Relaxed structures from a DFT study of Bi at the coincidence interface of Cu(111) with Si-terminated 3C-SiC(111)

They can include metastable forms and reference structures, such as a clean host or a free molecule. Learned potentials proposed many of the starting structures, and made any amorphous part.

A slab (BiC36Cu90Si36, net moment 6.5 μB), relaxed in r2SCAN with the first 31 atoms held:
163
Lattice="8.8487 2.1895 0 -6.3205 6.5684 0 0 0 35.41" pbc="T T F"
Si -2.102 2.193 14.074
Si 0.854 2.906 14.081
Si 3.801 3.646 14.077
Si -4.214 4.379 14.081
Si -1.255 5.105 14.096
Si 1.691 5.828 14.074
Si -6.311 6.565 14.053
Si -3.354 7.295 14.074
Si -0.404 8.031 14.081
C 4.23 1.941 14.643
C 2.111 4.127 14.643
C 5.064 4.869 14.643
C 1.278 1.195 14.693
C 7.186 2.686 14.693
C -0.829 3.401 14.708
C -2.944 5.589 14.708
C 0.008 6.327 14.708
C 2.941 7.057 14.693
Cu -1.25 2.238 16.516
Cu -0.014 4.308 16.505
Cu -2.566 4.429 16.505
Cu -3.741 6.535 16.516
Cu 1.226 6.544 16.516
Cu -6.311 6.565 16.517
Cu -1.185 6.579 16.505
Cu 1.317 2.078 16.568
Cu 3.895 2.175 16.596
Cu 6.401 2.278 16.568
Cu 2.481 4.3 16.596
Cu 5.029 4.463 16.596
Cu 3.686 6.581 16.568
Si -2.099 2.188 6.504
Si 0.851 2.918 6.504
Si 3.801 3.646 6.502
Si -4.203 4.376 6.504
Si -1.255 5.106 6.5
Si 1.693 5.834 6.504
Si -6.312 6.566 6.501
Si -3.36 7.296 6.504
Si -0.414 8.024 6.504
C 1.273 1.214 7.108
C 4.223 1.943 7.117
C 7.172 2.673 7.108
C -0.835 3.404 7.113
C 2.116 4.133 7.117
C 5.065 4.863 7.117
C -2.94 5.593 7.113
C 0.009 6.321 7.113
C 2.959 7.052 7.108
Si 1.274 1.214 9.017
Si 4.223 1.943 9.023
Si 7.171 2.673 9.017
Si -0.835 3.404 9.022
Si 2.115 4.132 9.023
Si 5.065 4.863 9.023
Si -2.939 5.593 9.022
Si 0.009 6.321 9.022
Si 2.959 7.051 9.017
C -0.412 1.699 9.636
C 2.536 2.428 9.642
C 5.489 3.16 9.642
C -2.519 3.891 9.646
C 0.429 4.618 9.646
C 3.378 5.351 9.642
C -4.627 6.079 9.635
C -1.675 6.808 9.646
C 1.273 7.539 9.635
Si -0.412 1.701 11.538
Si 2.538 2.428 11.546
Si 5.488 3.161 11.546
Si 3.378 5.349 11.546
Si -4.625 6.078 11.538
Si 1.272 7.538 11.538
Si -2.521 3.892 11.552
Si 0.429 4.616 11.552
Si -1.673 6.809 11.552
C -2.092 2.188 12.163
C 0.85 2.91 12.166
C 3.801 3.646 12.157
C -4.209 4.381 12.166
C -1.255 5.106 12.181
C 1.69 5.839 12.163
C -6.311 6.565 12.154
C -3.363 7.289 12.163
C -0.406 8.027 12.166
Cu -0.009 1.449 18.612
Cu 2.555 1.459 18.621
Cu 5.098 1.454 18.611
Cu -1.278 3.649 18.588
Cu 1.256 3.617 18.611
Cu 3.801 3.644 18.63
Cu 6.317 3.659 18.622
Cu 0.018 5.813 18.587
Cu 2.532 5.816 18.622
Cu -5.044 5.853 18.612
Cu -2.505 5.852 18.587
Cu 5.051 5.862 18.613
Cu 1.287 8.011 18.611
Cu 1.27 0.723 20.68
Cu -2.523 2.916 20.676
Cu -0.002 2.905 20.671
Cu 2.531 2.911 20.689
Cu 5.066 2.905 20.69
Cu 7.591 2.907 20.681
Cu -3.784 5.112 20.672
Cu -1.257 5.101 20.66
Cu 1.269 5.094 20.674
Cu 3.803 5.103 20.69
Cu -2.515 7.291 20.673
Cu 0.017 7.283 20.671
Cu 2.539 7.289 20.68
Cu -1.262 2.175 22.74
Cu 1.265 2.175 22.743
Cu 3.791 2.175 22.743
Cu 6.327 2.174 22.743
Cu -2.526 4.369 22.73
Cu 0.001 4.363 22.729
Cu 2.533 4.372 22.742
Cu 5.066 4.363 22.741
Cu -3.788 6.556 22.741
Cu -1.256 6.555 22.73
Cu 1.269 6.555 22.74
Cu 3.797 6.558 22.743
Cu 2.532 8.744 22.744
Cu 0 1.443 24.809
Cu 2.523 1.442 24.811
Cu 5.055 1.443 24.799
Cu -1.264 3.637 24.796
Cu 1.264 3.637 24.798
Cu 3.793 3.635 24.803
Cu 6.328 3.631 24.813
Cu -5.057 5.826 24.811
Cu -2.525 5.824 24.797
Cu 0 5.822 24.797
Cu 2.528 5.833 24.814
Cu 5.059 5.824 24.798
Cu 1.267 8.014 24.811
Cu -1.266 5.089 26.849
Cu 1.241 0.702 26.885
Cu -2.529 2.896 26.856
Cu -0.007 2.898 26.851
Cu 2.52 2.894 26.852
Cu 5.06 2.896 26.852
Cu 7.598 2.887 26.886
Cu -3.794 5.093 26.853
Cu 1.264 5.093 26.856
Cu 3.79 5.096 26.852
Cu -2.537 7.277 26.855
Cu 0 7.276 26.852
Cu 2.529 7.301 26.889
Cu -1.281 2.194 28.905
Cu 1.276 2.197 28.903
Cu 3.792 2.172 28.885
Cu 6.282 2.166 28.903
Cu -2.524 4.353 28.887
Cu -0.004 4.365 28.885
Cu 2.527 4.351 28.886
Cu 5.047 4.357 28.888
Cu -3.767 6.544 28.903
Cu -1.276 6.541 28.885
Cu 1.243 6.52 28.904
Cu 3.807 6.516 28.906
Bi 2.523 8.734 29.912

A slab (BiC36Cu90Si36, net moment 3.5 μB), relaxed in r2SCAN with the first 31 atoms held:
163
Lattice="8.8487 2.1895 0 -6.3205 6.5684 0 0 0 35.41" pbc="T T F"
Si -2.102 2.193 14.074
Si 0.854 2.906 14.081
Si 3.801 3.646 14.077
Si -4.214 4.379 14.081
Si -1.255 5.105 14.096
Si 1.691 5.828 14.074
Si -6.311 6.565 14.053
Si -3.354 7.295 14.074
Si -0.404 8.031 14.081
C 4.23 1.941 14.643
C 2.111 4.127 14.643
C 5.064 4.869 14.643
C 1.278 1.195 14.693
C 7.186 2.686 14.693
C -0.829 3.401 14.708
C -2.944 5.589 14.708
C 0.008 6.327 14.708
C 2.941 7.057 14.693
Cu -1.25 2.238 16.516
Cu -0.014 4.308 16.505
Cu -2.566 4.429 16.505
Cu -3.741 6.535 16.516
Cu 1.226 6.544 16.516
Cu -6.311 6.565 16.517
Cu -1.185 6.579 16.505
Cu 1.317 2.078 16.568
Cu 3.895 2.175 16.596
Cu 6.401 2.278 16.568
Cu 2.481 4.3 16.596
Cu 5.029 4.463 16.596
Cu 3.686 6.581 16.568
Bi -4.619 6.077 4.256
Si -2.091 2.193 6.463
Si 3.789 3.65 6.461
Si -4.221 4.457 6.463
Si -6.228 6.541 6.459
Si -3.419 7.236 6.463
Si -0.41 8.014 6.464
Si 0.86 2.894 6.563
Si -1.278 5.112 6.555
Si 1.714 5.849 6.563
C 4.202 1.922 7.031
C 7.204 2.663 7.026
C 5.058 4.891 7.031
C -0.834 3.401 7.108
C 2.117 4.132 7.121
C 0.01 6.322 7.108
C 1.274 1.216 7.192
C -2.935 5.591 7.197
C 2.958 7.049 7.192
Si 4.214 1.935 8.98
Si 7.185 2.669 8.975
Si -0.838 3.4 9.029
Si 2.119 4.131 9.034
Si 5.062 4.875 8.98
Si 0.008 6.325 9.029
Si 1.274 1.216 9.053
Si -2.937 5.592 9.058
Si 2.958 7.049 9.053
C -0.421 1.696 9.642
C 2.546 2.429 9.649
C 5.489 3.159 9.581
C 0.428 4.618 9.646
C 3.386 5.344 9.649
C 1.268 7.545 9.642
C -2.522 3.882 9.652
C -4.626 6.079 9.671
C -1.672 6.817 9.652
Si -0.418 1.698 11.54
Si 2.545 2.428 11.549
Si 5.488 3.161 11.521
Si 3.383 5.345 11.549
Si 1.269 7.543 11.54
Si -2.523 3.886 11.554
Si 0.429 4.616 11.553
Si -4.625 6.078 11.554
Si -1.672 6.815 11.554
C 5.914 1.464 12.164
C -2.096 2.184 12.162
C 0.85 2.908 12.164
C 3.807 3.644 12.155
C -4.209 4.379 12.173
C -1.257 5.106 12.179
C 1.691 5.84 12.161
C -6.313 6.565 12.161
C -3.361 7.29 12.17
Cu -0.008 1.45 18.612
Cu 2.554 1.458 18.621
Cu 5.098 1.454 18.613
Cu -1.278 3.649 18.587
Cu 1.256 3.618 18.612
Cu 3.802 3.644 18.629
Cu 6.32 3.659 18.623
Cu 0.019 5.812 18.586
Cu 2.531 5.817 18.621
Cu -5.042 5.852 18.612
Cu -2.504 5.853 18.586
Cu 5.051 5.862 18.614
Cu 1.288 8.011 18.613
Cu 1.268 0.723 20.681
Cu -2.524 2.915 20.675
Cu -0.004 2.906 20.671
Cu 2.531 2.909 20.687
Cu 5.067 2.906 20.689
Cu 7.592 2.905 20.682
Cu -3.782 5.111 20.672
Cu -1.257 5.1 20.659
Cu 1.269 5.093 20.674
Cu 3.801 5.102 20.689
Cu -2.515 7.29 20.674
Cu 0.017 7.281 20.671
Cu 2.541 7.289 20.681
Cu -1.263 2.175 22.738
Cu 1.261 2.177 22.742
Cu 3.795 2.176 22.741
Cu 6.329 2.171 22.742
Cu -2.524 4.368 22.733
Cu 0.001 4.366 22.731
Cu 2.531 4.368 22.741
Cu 5.063 4.366 22.741
Cu -3.789 6.558 22.739
Cu -1.258 6.555 22.732
Cu 1.271 6.555 22.738
Cu 3.8 6.561 22.742
Cu 2.532 8.744 22.752
Cu -0.001 1.444 24.814
Cu 2.521 1.444 24.801
Cu 5.055 1.443 24.802
Cu -1.262 3.634 24.796
Cu 1.262 3.638 24.801
Cu 3.792 3.635 24.801
Cu 6.326 3.629 24.802
Cu -5.056 5.827 24.815
Cu -2.529 5.824 24.796
Cu 0.001 5.827 24.798
Cu 2.531 5.833 24.804
Cu 5.06 5.824 24.801
Cu 1.267 8.014 24.816
Cu -2.53 2.894 26.847
Cu -1.266 5.087 26.846
Cu 1.265 5.09 26.848
Cu -2.535 7.278 26.846
Cu 1.24 0.699 26.895
Cu -0.002 2.892 26.858
Cu 2.527 2.895 26.851
Cu 5.055 2.902 26.852
Cu 7.6 2.885 26.897
Cu -3.801 5.091 26.858
Cu 3.787 5.089 26.852
Cu 0.003 7.281 26.86
Cu 2.528 7.301 26.898
Cu -1.278 2.19 28.869
Cu 1.272 2.191 28.871
Cu 3.781 2.167 28.899
Cu 6.293 2.166 28.872
Cu 5.058 4.349 28.901
Cu -2.533 4.363 28.898
Cu -0.006 4.353 28.898
Cu 2.53 4.365 28.9
Cu -3.771 6.545 28.868
Cu -1.261 6.546 28.898
Cu 1.248 6.526 28.87
Cu 3.804 6.525 28.872
